DFT results

formula; symmetry; case; method; result
In4P3Bi; I-42m; -; PET-OMAD-S (machine-learned potential); "G_VRH 25.05 GPa; E_VRH 64.93 GPa; elastic stiffness constant C11 74.41 GPa; elastic stiffness constant C12 42.67 GPa; elastic stiffness constant C13 42.11 GPa; elastic stiffness constant C33 74.59 GPa"
GeMgO6Sc2; R3, rhombohedral; keeping the MgSc2HfO6 lattice; GGA-PBEsol; "G_VRH 70.52 GPa; E_VRH 175.9 GPa; elastic stiffness constant C11 246.1 GPa; elastic stiffness constant C12 95.85 GPa; elastic stiffness constant C13 47.30 GPa"